Computed values

Within WC, a neutral Cu vacancy in CuTiZrS4 (space group Imma) (28-atom cell) is found to have a density of states within about 0.4 eV of the Fermi energy of 0.446 states/eV per atom.
The (001) surface plane of ScTaO₄ (space group No. 4) (10.3 Å thick film) was studied in r²SCAN, where its ionization potential equals 4.66 eV.
The (100) surface plane of TaCoNi (space group No. 107) (4.7 Å thick film) was studied in LDA, where its net magnetic moment μ equals 0.21 μB/atom.
Lu₈CNO₆ (space group No. 225) was studied in HSE06, where its incompressibility equals 164 GPa.
A (101) film of NbPd (about 9 Å thick ({111} on the underlying cubic axes)) was studied in WC, where its WF equals 4.73 eV.
The (110) surface plane of Pt₅Pd₃ (space group No. 123) (7.8 Å thick film) was studied in optB88-vdW (remark: doubtful: it includes the strain energy of another functional's geometry), where its surface energy σ equals 1.99 J/m^2.
Within r²SCAN, the Ca_{Nb} defect in Nb₂AlC MAX phase (space group No. 194) (1 in every 16 substituted) is found to have a cell parameter a of 3.125 Å, a c-axis lattice parameter of 14.05 Å, a mean dopant-site bond length (CN = 3) of 2.389 Å and a relative change in mean atomic volume of 2.041 %.
Pt₂IBr₂Cl₃ (space group No. 9) was studied in r²SCAN, where its formation energy equals -0.51 eV atom⁻¹.
The V_{Pd}⁰ defect in Zr₂Nb₂Pd (space group No. 139) (25-atom simulation cell) was studied in mBEEF, where its density of states within about 0.4 eV of the Fermi energy equals 0.962 states/eV per atom.
Sn2Ge2Si3C (space group Pm) was studied in WC, where its theoretical VBM–CBM gap equals 0.00 eV.
KFeAs (space group No. 129) was studied in r²SCAN, where its net magnetic moment μ equals 0.67 μB/atom.
The Oᵢ⁰ defect in Co₅NiSe₈ (space group No. 119) (28-atom simulation cell) was studied in r²SCAN, where its maximum host-atom displacement Δr_max equals 0.354 Å.
The (001) surface of HfNb2Sb (space group Cmcm) (5.3 Å film) was studied in HSE06, where its WF equals 3.75 eV.
ScMn₃S₄ (space group No. 221) was studied in PBEsol (remark: not the ground state), where its mixing enthalpy with respect to Fm3̄m ScS and Fm3̄m MnS equals -8.952 meV per atom, its isotropic Poisson ratio (VRH) equals 0.249, its polycrystalline longitudinal sound velocity equals 5.435 km s⁻¹, its v_t (polycrystal) equals 3.141 km s⁻¹ and its Θ_D (elastic) equals 411.2 K.
Within PBEsol, the (110) surface plane of Y₅CuIn₄ (space group No. 123) (9.9 Å thick film) is found to have a WF of 3.48 eV.
The (001) surface of CaCu2In (space group Pmma) (14.3 Å film) was studied in HISS (remark: doubtful: it includes the strain energy of another functional's geometry), where its surface energy σ equals 0.70 J/m^2.
TiNi₆Ge₆ (space group No. 191) was studied in PBEsol, where its wavenumber of the lowest-lying optical phonon at the Brillouin zone centre (negative if imaginary) equals -44.11 cm^-1.
The Mo_{Se}⁰ defect (site 3 of 4) in a sheet of WMo₃Se₄Te₄ (72-atom simulation cell) was studied in LDA, where its cell spin magnetic moment equals 2 μB and its maximum atom-resolved spin moment equals 1.436 μB.
Within r²SCAN, the Sn_{Au} defect in L12 AuCu₃ (1 in every 8 substituted) is found to have a density of states within about 0.4 eV of the Fermi energy of 0.280 states/eV per atom.
The (101̄0) surface plane of YAlSi (space group No. 189) (18.1 Å thick film) was studied in r2SCAN+SOC, where its density of states within about 0.2 eV of the Fermi energy equals 0.459 states/eV per atom.
Within SCAN, the Sb_{In}⁰ defect (site 3 of 4) in In₃As₂Sb (space group No. 25) (24-atom supercell, elemental reference states) (remark: doubtful: it includes the strain energy of another functional's geometry) is found to have a defect formation enthalpy ΔH_f of 1.70 eV.
Within B3LYP, ordered SrTe₂.₅Se₀.₅ (space group No. 35) (remark: doubtful: it includes the strain energy of another functional's geometry) is found to have a mixing enthalpy with respect to P4̄21m SrTe₃ and P4̄21m SrSe₃ of 21.47 meV per atom.
Within HSE06, the (110) surface plane of La₃NPBi (space group No. 11) (7.7 Å thick film) is found to have a theoretical VBM–CBM gap of 0.92 eV.
ZrGeO₄ (space group No. 141) was studied in SevenNet-l3i5+D3(BJ) (machine-learned potential), where its formation energy equals -2.56 eV atom⁻¹.
The V_{Se}⁰ defect in Co₃Se₄O₁₀Cl₂ (space group No. 12) (38-atom supercell, elemental reference states) was studied in BEEF-vdW (remark: doubtful: it includes the strain energy of another functional's geometry), where its defect formation enthalpy ΔH_f equals 2.51 eV.
Within HSE06, the (110) surface plane of CsCl-type ScAu (14.2 Å thick film) is found to have a WF of 3.73 eV.
The (100) surface of Cs2CdAsH (space group P21/m) (21.7 Å film) was studied in HSE06, where its theoretical VBM–CBM gap equals 1.59 eV.
SnSb₂TeSe₃ (space group No. 1) was studied in HSE06, where its theoretical VBM–CBM gap equals 0.27 eV.
Within r²SCAN, MgNi₂P₂ (space group No. 139) is found to have a cell parameter a of 3.816 Å, a c-axis lattice parameter of 9.000 Å, a density ρ of 5.162 g/cc, a mean distance to the closest neighbouring atom of 2.345 Å and a closest atom–atom distance of 2.174 Å.
Ba3CaRu2O9 (space group P63/mmc) was studied in PBEsol+DMFT (remark: not the ground state), where its largest screened d-shell local moment in the paramagnetic phase equals 1.582 μB and its maximum equal-time d-shell moment equals 2.136 μB.
Within vdW-DF3-opt1, Ta₇Ir₆ (space group No. 166) (remark: doubtful: it includes the strain energy of another functional's geometry) is found to have a formation energy of -0.51 eV atom⁻¹.
Within HSE12s, a two-dimensional crystal of CaC₁₂ (space group No. 191) (number of layers: 2) is found to have a WF of 3.51 eV.